Simulation summary

## underdense amorphous InGaZnO4 of density 5.24 g/cm³, Zn atom (neighbours O at 1.89, 1.95, 1.97 and 2.03 Å; nearest metal Ga at 2.88 Å; 3.46 Å from the defect) at an O vacancy (charge +2; the missing O was bonded to 2 Ga and 1 Zn; nearest metals Ga at 2.2 Å, Zn at 2.3 Å, Ga at 2.6 Å, Zn at 3.0 Å and Ga at 3.3 Å)
r2SCAN meta-GGA results
remark: not checked against measurements; a learned potential made the glass; the structure isn't a minimum in HSE06; includes a lasting rearrangement of the glass; without the cell's charged background, about 0.2 eV higher per unit of positive charge; with the core hole its sign may differ
Zn 1s binding energy shift without final-state effects, relative to the Zn average in the defect-free film: -0.35 eV
Zn 1s BE shift (initial state only, same atom, defective minus pristine): -0.30 eV